Calculated properties

compound & space group & functional & remark & alloy formation enthalpy from the P31m parent compounds NiTi and NiHf [meV atom⁻¹] \\
\hline
Ti₈HfNi₉ & P31m, No. 157 & WC & doubtful: it includes the strain energy of another functional's geometry & 10.38 \\